1. monoclinic BaSrNCl (P21/m): r2SCAN+rVV10 static dielectric constant κ 19
2. Rb2TiF6 (P63mc): r2SCAN static dielectric constant κ 7
3. tetragonal SrZrO3 (P4mm): r2SCAN static dielectric constant κ 92 [experimental value: SrZrO3 (Pnma): static permittivity 30 (ceramic, at 11 GHz)]
4. monoclinic PdSeO3 (C2/m): r2SCAN+rVV10 static dielectric constant κ 7
5. CaLaNSe (R3m): r2SCAN static dielectric constant κ 23
6. Li2CaSiO4 (I-42m): r2SCAN static dielectric constant κ 9
7. orthorhombic KNaZn2P2 (Pmma): r2SCAN static dielectric constant κ 13
8. triclinic Hf3Cl10 (P-1): r2SCAN+rVV10 static dielectric constant κ 7
9. orthorhombic RbIO2F2 (Pca21): r2SCAN+rVV10 static dielectric constant κ 6
10. HfF4 (P42/m): r2SCAN static dielectric constant κ 10
11. orthorhombic Nd2TiN2S2 (Fmm2): r2SCAN static dielectric constant κ 70
12. CaPb2F6 (P-62m): r2SCAN static dielectric constant κ 62
13. monoclinic K2Be2TeS4 (C2/m): r2SCAN+rVV10 static dielectric constant κ 15
14. Hg2SnSe4 (I-42m): r2SCAN static dielectric constant κ 17
15. ThCu2P2 (P-3m1): r2SCAN static dielectric constant κ 30
16. monoclinic ScTiTaO6 (P21/c): r2SCAN static dielectric constant κ 30
17. tetragonal HfMo2O8 (I-4m2): r2SCAN static dielectric constant κ 13
18. ZnCl2 (I-42d): r2SCAN+rVV10 static dielectric constant κ 5
19. monoclinic Ca2P2O7 (C2/m): r2SCAN static dielectric constant κ 7 [experimental value: Ca2P2O7 (α, P21/c): static permittivity 7.8 (ceramic, microwave frequency)]
20. monoclinic HfS3 (P21/m): r2SCAN+rVV10 static dielectric constant κ 10
21. monoclinic NaBeP (C2/m): HSE06 static dielectric constant κ 15
22. orthorhombic PbZrS3 (Pnma): r2SCAN static dielectric constant κ 78
23. tetragonal SmBiV2O8 (I-4m2): PBEsol static dielectric constant κ 22
24. tetragonal Na2SnF6 (I4/m): r2SCAN+rVV10 static dielectric constant κ 3